DFT results

ωB97X-D3(BJ) run on gaseous TiCp(OH)3⁻, doublet, anion of: (cyclopentadienyl)trihydroxotitanium finished: O-Ti-O bond angle (min.) = 87 deg, ∠(O–Ti–O)_max = 109 deg